We ran ωB97M-V//ωB97X-D3(BJ) on gaseous Si(SiH3)F (name: fluoro(silyl)silicon) and found that its vertical IE is 8.57 eV and its adiabatic ionisation energy is 8.19 eV. We ran r2SCAN-D4//ωB97X-D3(BJ) on gaseous AsO (name: arsenic monoxide) (remark: not checked against measurements) and found that its vertical IE is 8.55 eV, its adiabatic ionisation energy is 8.51 eV, its vertical electron affinity EA_v is 1.34 eV, its AEA is 1.47 eV and its vertical electron detachment energy of the anion is 1.52 eV. When gaseous Mo(OEt) (name: ethoxomolybdenum) is calculated with r2SCAN-D4//ωB97X-D3(BJ) (remark: not checked against measurements; an electronic state is unsure), the vertical IE is 7.26 eV. We ran PBE0-D3(BJ)//ωB97X-D3(BJ) on gaseous InF3(NHMe2) (name: (dimethylamine)trifluoroindium) (remark: not checked against measurements) and found that its vertical IE is 11.33 eV, its IP_ad (cation is a complex of weakly interacting fragments) is 9.01 eV, its AEA is 1.22 eV and its vertical electron detachment energy of the anion is 2.50 eV. When gaseous OsMe (name: methylosmium) is calculated with CCSD(T)//ωB97X-D3(BJ) (remark: not checked against measurements), the vertical IE is 7.78 eV, the adiabatic ionisation energy is 7.82 eV and the vertical electron affinity EA_v is 1.10 eV. When gaseous TeS2 (name: tellurium disulfide) is calculated with PBE0-D3(BJ)//ωB97X-D3(BJ) (remark: not checked against measurements), the vertical IE is 9.29 eV, the adiabatic ionization potential with rearrangement of the cation is 8.31 eV, the vertical electron affinity EA_v is 2.55 eV and the vertical electron detachment energy of the anion is 2.73 eV. We ran ωB97M-V//ωB97X-D3(BJ) on gaseous BH2(NHtBu) (name: (tert-butylamino)borane) and found that its vertical IE is 9.87 eV. When gaseous SiMe3(NC4H8) (name: trimethyl(pyrrolidino)silane) is calculated with ωB97M-V//ωB97X-D3(BJ) (remark: not checked against measurements), the vertical IE is 7.97 eV and the adiabatic ionisation energy is 7.26 eV. We ran ωB97M-V//ωB97X-D3(BJ) on gaseous AlMe2(tBu) (name: (tert-butyl)dimethylaluminium) and found that its vertical IE is 8.53 eV and its adiabatic ionisation energy is 7.64 eV. When gaseous Nb(NtBu)(OH)3 (name: (tert-butylimido)trihydroxoniobium) is calculated with PBE0-D3(BJ)//ωB97X-D3(BJ) (remark: not checked against measurements), the vertical IE is 9.08 eV, the adiabatic ionisation energy is 8.16 eV, the AEA is -0.05 eV and the vertical electron detachment energy of the anion is 1.09 eV. When gaseous TeCl(NEtMe) (name: chloro(ethylmethylamido)tellurium) is calculated with CCSD(T)//ωB97X-D3(BJ) (remark: not checked against measurements), the vertical IE is 8.23 eV, the vertical electron affinity EA_v is 0.17 eV, the AEA is 1.46 eV and the vertical electron detachment energy of the anion is 2.83 eV. When gaseous CI4 (name: tetraiodomethane) is calculated with PBE0-D3(BJ)//ωB97X-D3(BJ), the vertical IE is 8.71 eV. We ran r2SCAN-D4//ωB97X-D3(BJ) on gaseous MoCpCl(CO) (name: carbonylchloro(cyclopentadienyl)molybdenum) (remark: not checked against measurements) and found that its vertical IE is 7.38 eV, its vertical electron affinity EA_v is 1.20 eV, its AEA is 1.49 eV and its vertical electron detachment energy of the anion is 1.78 eV. When gaseous PBr3 (name: phosphorus tribromide) is calculated with CCSD(T)//ωB97X-D3(BJ), the vertical IE is 9.87 eV. We ran ωB97M-V//ωB97X-D3(BJ) on gaseous TiOCl (name: chlorooxotitanium) (remark: not checked against measurements; unsure, as CCSD(T) disagrees) and found that its vertical IE is 8.79 eV. When gaseous SiF2(NEt2) (name: (diethylamido)difluorosilicon) is calculated with CCSD(T)//ωB97X-D3(BJ) (remark: not checked against measurements; spin-contaminated), the vertical IE is 8.06 eV. We ran r2SCAN-D4//ωB97X-D3(BJ) on gaseous NiMe (name: methylnickel) (remark: not checked against measurements) and found that its vertical IE is 8.03 eV, its adiabatic ionisation energy is 7.98 eV and its vertical electron affinity EA_v is 0.55 eV. We ran B2GP-PLYP-D3(BJ)//ωB97X-D3(BJ) on gaseous LuOCl (name: chlorooxolutetium) (remark: not checked against measurements) and found that its vertical IE is 9.36 eV, its adiabatic ionisation energy is 8.83 eV, its vertical electron affinity EA_v is 1.56 eV, its AEA is 1.70 eV and its vertical electron detachment energy of the anion is 1.72 eV. We ran ωB97M-V//ωB97X-D3(BJ) on gaseous RhO3 (name: rhodium trioxide) (remark: not checked against measurements; spin-contaminated) and found that its vertical IE is 11.38 eV. We ran ωB97M-V//ωB97X-D3(BJ) on gaseous ZnEt2(PMe3) (name: diethyl(trimethylphosphine)zinc) (remark: not checked against measurements) and found that its vertical IE is 7.76 eV and its adiabatic ionisation energy is 6.75 eV. We ran r2SCAN-D4//ωB97X-D3(BJ) on gaseous Ga(NMe2)2 (name: bis(dimethylamido)gallium) (remark: not checked against measurements) and found that its vertical IE is 6.90 eV, its adiabatic ionisation energy is 6.33 eV, its vertical electron affinity EA_v is 1.01 eV, its AEA is 1.56 eV and its vertical electron detachment energy of the anion is 1.74 eV. When gaseous InMe2(SiH3) (name: dimethyl(silyl)indium) is calculated with r2SCAN-D4//ωB97X-D3(BJ) (remark: not checked against measurements), the vertical IE is 8.54 eV, the adiabatic ionisation energy is 7.72 eV, the vertical electron affinity EA_v is 0.28 eV, the AEA is 0.76 eV and the vertical electron detachment energy of the anion is 1.41 eV. When gaseous SiCpH (name: (cyclopentadienyl)hydridosilicon) is calculated with CCSD(T)//ωB97X-D3(BJ) (remark: not checked against measurements), the vertical IE is 8.40 eV, the adiabatic ionisation energy is 7.51 eV, the vertical electron affinity EA_v is 0.13 eV, the electron affinity (adiabatic, anion rearranged) is 0.56 eV and the vertical detachment energy of the rearranged anion is 1.14 eV. We ran CCSD(T)//ωB97X-D3(BJ) on gaseous VOBr (name: bromooxovanadium) (remark: not checked against measurements) and found that its vertical IE is 9.08 eV, its adiabatic ionisation energy is 8.60 eV, its vertical electron affinity EA_v is 1.64 eV, its AEA is 1.80 eV and its vertical electron detachment energy of the anion is 1.86 eV. When gaseous GaF2I (name: difluoroiodogallium) is calculated with CCSD(T)//ωB97X-D3(BJ), the vertical IE is 10.75 eV. When gaseous CHF2CF2 (name: 1,1,2,2-tetrafluoroethyl radical) is calculated with B2GP-PLYP-D3(BJ)//ωB97X-D3(BJ) (remark: not checked against measurements), the vertical IE is 10.31 eV, the vertical electron affinity EA_v is 0.42 eV and the vertical electron detachment energy of the anion is 2.54 eV. We ran B2GP-PLYP-D3(BJ)//ωB97X-D3(BJ) on gaseous YCl2(SH) (name: dichloro(sulfanyl)yttrium) (remark: not checked against measurements) and found that its vertical IE is 9.99 eV, its adiabatic ionisation energy is 9.35 eV, its vertical electron affinity EA_v is 1.28 eV, its AEA is 1.42 eV and its vertical electron detachment energy of the anion is 1.55 eV. We ran B2GP-PLYP-D3(BJ)//ωB97X-D3(BJ) on gaseous AlH(NEtMe2) (name: (ethyldimethylamine)hydridoaluminium) (remark: not checked against measurements) and found that its vertical IE is 6.37 eV and its adiabatic ionisation energy is 5.98 eV. When gaseous C3F6 (name: hexafluoropropene) is calculated with PBE0-D3(BJ)//ωB97X-D3(BJ), the vertical IE is 10.86 eV and the adiabatic ionisation energy is 10.21 eV. We ran r2SCAN-D4//ωB97X-D3(BJ) on gaseous GeMe3(OSiH3) (name: trimethyl(siloxy)germane) (remark: not checked against measurements) and found that its vertical IE is 9.35 eV and its adiabatic ionisation energy is 8.93 eV. We ran B2GP-PLYP-D3(BJ)//ωB97X-D3(BJ) on gaseous Ru(iPrCp)2 (name: bis(isopropylcyclopentadienyl)ruthenium) and found that its vertical IE is 7.20 eV. We ran CCSD(T)//ωB97X-D3(BJ) on gaseous HfFCl2 (name: dichlorofluorohafnium) (remark: not checked against measurements) and found that its vertical IE is 8.12 eV, its adiabatic ionisation energy is 7.89 eV, its vertical electron affinity EA_v is 1.38 eV, its AEA is 1.43 eV and its vertical electron detachment energy of the anion is 1.55 eV.